Computed values

| compound | method | remark | result |
|---|---|---|---|
| a-Al29.4Mg10.1Y2.5O58 | r2SCAN with HSE06's shift | a learned potential made the glass | computed Tauc bandgap E_g 5.43 eV; n (λ = 633 nm) 1.694 |
| a-Si39.3Zr3O4N53.7 | r2SCAN+rVV10 | a learned potential made the glass | mass density (ρ) 3.271 g/cm3; E 242 GPa; average number of nearest neighbors per cation 4.15; mean bond length ⟨d⟩ 1.784 Å; formation energy per atom -1.23 eV per atom |
| amorphous cobalt-zirconium-boron alloy (59 at.% Co, 11 at.% Zr and 30 at.% B) | r²SCAN | a learned potential made the glass | mass density (ρ) 7.723 g/cm3; ⟨CN⟩ 11.7; mean bond length ⟨d⟩ 2.430 Å; formation energy per atom -0.142 eV per atom |
| a-Al31.2Hf7.3O61.5 | r²SCAN | a learned potential made the glass | low-frequency dielectric constant 10.1 |
| amorphous B61Si26Li13 oxide | r²SCAN | a learned potential made the glass | low-frequency dielectric constant 4.04 |
| a-B28.8Mg9.1Si3.3O58.8 | r2SCAN+rVV10 | a learned potential made the glass | mass density (ρ) 2.203 g/cm3; E 50.9 GPa; average number of nearest neighbors per cation 3.59; mean bond length ⟨d⟩ 1.605 Å; formation energy per atom -2.65 eV per atom |
| a-Al27.7Hf11.3O54.2N6.7 | r2SCAN+rVV10 | a learned potential made the glass | mass density (ρ) 5.407 g/cm3; E 154 GPa; average number of nearest neighbors per cation 5.00; mean bond length ⟨d⟩ 1.927 Å; formation energy per atom -3.12 eV per atom |
| amorphous Hf52Al39Zr9 oxide | r²SCAN | a learned potential made the glass | low-frequency dielectric constant 15.9 |